compound  functional  result
Ga substituting for Si on the film side of the interface between Si and amorphous Ni0.50Si0.50 (sample 3, site 10, coordinated by 7 Ni and 2 Si)  HSE06 with spin–orbit coupling  segregation energy from the bulk -1.01 eV; shift of the electron barrier 0.0768 eV
Si(0)-Si(+3)-O diffusion step of Ge at the (001)-oriented Si/SiO2 interface (structural model A, entry no. 2, 2.33 Å Si-Si bond, 124° Si-O-Si angle)  PET-MAD (a learned potential)  energy change in the hop 0.568 eV; migration barrier 1.33 eV
Co Σ5(310) GB with interstitial B (site 1), interstitial H (site 3) and substitutional Si (compressed site)  PET-OMATPES (a learned potential)  segregation energy per defect -1.05 eV; boundary energy -1.13 J/m²; excess volume 0.793 Å
(10-12) GB in Ru with interstitial C at site 1 and S substituting for Ru at the compressed site  PET-MAD (a learned potential)  segregation energy per defect -0.158 eV; excess volume 1.33 Å
C hopping along Si⁰-Si³⁺-O at a Si(111)/SiO2 interface, model A (entry 55: Si-Si 2.34 Å, Si-O-Si 143°) at -6.0% strain  PET-MAD (a learned potential)  energy change in the hop 2.92 eV; migration barrier 3.75 eV
Σ13(320) boundary in rhodium with sulfur occupying interstice 1 and with silicon and phosphorus replacing the host atoms at the loose and tight sites respectively  PET-MAD (a learned potential, grain ang: 15, relaxed ang: 11)  segregation energy per defect -1.29 eV; boundary energy -0.951 J/m²; excess volume 1.72 Å
H3C-SiH3 bond activation by insertion of AlH  CCSD(T) at the basis limit  insertion barrier 127.79 kJ/mol; reaction energy -114.70 kJ/mol; singlet-triplet gap of the attacker 186.93 kJ/mol
oxygen adsorbed on Ir(111) strained by +3%  r2SCAN (our DFT code, four layers)  O adsorption energy at 1/4 ML -2.09 eV; change in work function at 1/4 ML 0.01 eV
S for Si in the film (site 1, with 1 Ti, 1 Ge and 3 Si as neighbours) at a contact of amorphous Ti0.50(Si,Ge)0.50 on Si0.5Ge0.5, sample 12  PET-MAD (a learned potential, unrelaxed)  segregation energy from the bulk -1.00 eV
model 2 of the (10-13) boundary between Ru grains with the most tightly packed atom removed from a supercell 2 times the base cell  PET-MAD (a learned potential)  segregation energy per defect -0.829 eV; boundary energy 1.43 J/m²; excess volume 0.271 Å
O/Zr(0001) (3 L O2 at 300 K)  the mean of r2SCAN and BEEF-vdW  adsorption energy of the last O atoms -5.84 eV; mean O adsorption energy -5.98 eV
In for Si in plane 2 (site 1, with 4 Si as neighbours) at a contact of amorphous Ti0.33Si0.67 on Si, sample 4  a tunnelling model on r2SCAN (VASP, relaxed)  log10 of the contact resistivity in Ω cm² -9.20
Cu Σ3(110) twist GB with one substitutional S at the open site and another at the compressed site  PET-MAD (a learned potential)  segregation energy per defect -0.467 eV; excess volume 1.28 Å
Si hopping along C(for Si²⁺)-NH(for O)-Si⁴⁺ at a Si(001)/SiO2 interface, model A (across 19: Si-O-Si 144°)  PET-MAD (a learned potential)  formation energy relative to the atom in crystalline Si 1.88 eV; energy change in the hop 1.67 eV
B hopping along Si⁰-Si³⁺-O at a Si(110)/SiO2 interface, model E (entry 1: Si-Si 2.34 Å, Si-O-Si 115°) at -3.0% strain with charge +1  PET-MAD (a learned potential)  energy change in the hop -0.211 eV; migration barrier 1.20 eV
N diffusion along Si⁴⁺–O–Si⁴⁺ in a-SiO2 (model A, crossing 2, ∠Si–O–Si = 123°)  HSE06  formation energy relative to the atom in crystalline Si 3.32 eV; energy change in the hop -0.0899 eV; migration barrier 0.172 eV
elementary hydrogen diffusion step via P–Si⁴⁺–O around site 120 of the amorphous SiO2 network (model E, substitutional P at one O position, 150° and 153° Si–O–Si angles)  PET-MAD (a learned potential)  formation energy relative to the atom in crystalline Si -2.89 eV; migration barrier 1.96 eV
Σ5(210) grain boundary in Cu with O in hole 1 and O in hole 2 and O in hole 3, in a 2-fold cell  PET-MAD (a learned potential)  segregation energy per defect -0.866 eV; boundary energy -0.485 J/m²; excess volume 1.32 Å
O/Mg/Au/Mg(0001) at +0.8% strain  PET-MAD (a learned potential)  O adsorption energy at 1/4 ML -5.49 eV; O adsorption energy from 1/4 to 1/2 ML -5.66 eV; O adsorption energy from 1/2 to 1 ML -5.59 eV; upright O vibration at 1/4 ML 283 cm⁻¹
atomic oxygen on the Ni monolayer supported on Ru(0001) at a strain of -3.5%  the mean of r2SCAN and BEEF-vdW  O adsorption energy at 1/4 ML -2.56 eV; O adsorption energy from 1/4 to 1/2 ML -1.91 eV; O adsorption energy from 1/2 to 1 ML -0.486 eV; change in work function at 1/4 ML 0.78 eV; upright O vibration at 1/4 ML 458 cm⁻¹; energy of swapping the top two layers under oxygen 0.17 eV/atom
interfacial As diffusing along the S-Si(IV)-O pathway at SiO2/Si(111) with S in place of one O (model D, around site no. 14, θ(Si-O-Si) = 133° and 164°)  PET-MAD (a learned potential)  formation energy relative to the atom in crystalline Si 4.38 eV; energy change in the hop 0.320 eV
2-fold supercell of the Σ5(310) boundary in W with B segregated interstitially at positions 1 and 2  PET-MAD (a learned potential)  segregation energy per defect -3.02 eV; boundary energy -0.899 J/m²; excess volume 0.649 Å
Ru (20-21) GB + O interstitial (site #2)  PET-MAD (a learned potential)  segregation energy per defect -0.965 eV; boundary energy 0.179 J/m²; excess volume 0.336 Å
O hopping along Si⁰-Si³⁺-O at a Si(110)/SiO2 interface, model H (entry 52: Si-Si 2.31 Å, Si-O-Si 146°) at +1.0% strain with charge +1  PET-MAD (a learned potential)  formation energy relative to the atom in crystalline Si and a host with the same charge -1.32 eV; energy change in the hop 5.31 eV
As_Si at the a-Ti0.50Si0.50/Si contact (plane 4, site 1, 4 Si neighbours, sample 11)  a tunnelling model on r2SCAN (VASP, relaxed, k points: 6)  log10 of the contact resistivity in Ω cm² -9.41
In substituting for Ge in plane 3 at the interface of amorphous Ti0.33(Si,Ge)0.67 on Si0.5Ge0.5 (site 4, with 1 Ti, 1 Ge and 3 Si neighbors, sample 4)  PET-MAD (a learned potential, unrelaxed)  segregation energy from the bulk -0.198 eV
Σ3(111) Ir GB with O inserted in cavity 2  PET-MAD (a learned potential)  segregation energy per defect -1.57 eV; boundary energy -3.87 J/m²; excess volume 1.24 Å
Σ5(310) W GB co-doped with Cl (interstitial position 1) and S (open substitutional position) in a cell 2 times the base size  PET-MAD (a learned potential, grain ang: 15, relaxed ang: 11)  segregation energy per defect -2.38 eV; excess volume 1.16 Å
oxygen on +3.6%-strained Ni_ML/Cu/Co(0001)  r2SCAN (our DFT code)  O adsorption energy at 1/4 ML -3.00 eV; O adsorption energy from 1/4 to 1/2 ML -2.02 eV; O adsorption energy from 1/2 to 1 ML -0.552 eV; upright O vibration at 1/4 ML 478 cm⁻¹
Si migration along the Si⁰-Si²⁺-O path at the Si(110)/SiO2 interface (model D, entry 25, Si-Si bond length 2.35 Å, Si-O-Si bond angle 134°)  PET-MAD (a learned potential)  formation energy relative to the atom in crystalline Si 2.56 eV; migration barrier 1.28 eV
sample 3 of the Si/amorphous Ti0.33Si0.67 junction with Sn in place of Si at site 1 of the film (neighbour shell of 4 Si)  a tunnelling model on HSE06 with spin–orbit coupling  log10 of the contact resistivity in Ω cm² -8.77
H3Si-SiH3 bond activation by insertion of Al(OH)  ωB97M-V (Psi4)  insertion barrier 151.60 kJ/mol; reaction energy -48.30 kJ/mol; singlet-triplet gap of the attacker 329.43 kJ/mol